With r2SCAN+rVV10, we obtain for TmAgTe2 [Pmc21, no. 26] a cell volume per atom of 32.5 Å³ per atom. With DFT (r2SCAN), we obtain for half-Heusler GdNiBi a modulus of rigidity (G) of 52 GPa and an elastic modulus (E) of 129 GPa. With DFT (r2SCAN), we obtain for Mg2MnCu3 [R-3m, no. 166] a cell volume per atom of 15.0 Å³ per atom. Calculations on Ca2MnOsO6 [P21/c, no. 14] with r2SCAN+U yield a formation energy per atom of -2.37 eV/atom.